First-principles data

crystal; space group; case; method; surface energy [J/m²]
(01-18)-oriented rhombohedral Ga2AgLi2 surface; No. 166; -; DFT-r2SCAN; 0.67
(112)-oriented orthorhombic Fe2TiB4 surface; No. 71; -; DFT-r2SCAN; 2.32
Hf2CuSi4; Cmcm; (061) surface; r2SCAN+rVV10; 1.94
IrIn; Pm-3m; (110) surface; DFT-r2SCAN; 1.07
(010)-oriented orthorhombic Pd2GdCaAs2 surface; No. 31; -; DFT-r2SCAN; 1.14
(01-18)-oriented rhombohedral ScBiTe3 surface; No. 160; -; r2SCAN+rVV10; 0.47
In5SnAs3Te; P1; (22-1) surface; r2SCAN+rVV10; 0.60
Ag2CuAsS4; I-4; (001) surface; r2SCAN+rVV10; 0.46